Simulation summary

Q: What does r2SCAN+rVV10 give for Hf₄SnS₄Se₆ in P3m1, trigonal (+1% strain applied along the [11̄00] axis)?
A: The calculated VBM–CBM gap is 0.6 eV.

Q: What does r2SCAN+rVV10 give for ordered Zr₂CTe₀.₅Se₀.₅ in P6̄m2, hexagonal?
A: The E_form is -1.3 eV atom⁻¹.

Task: estimate the r²SCAN result for TiSi4C5 in R3m (-1% uniaxial strain along [1-100]).
Answer: electron effective mass 0.52 m_0

Task: estimate the SevenNet-0 (machine-learned potential) result for MnIrCoAl in P4222.
Answer: E_form -0.5 eV atom⁻¹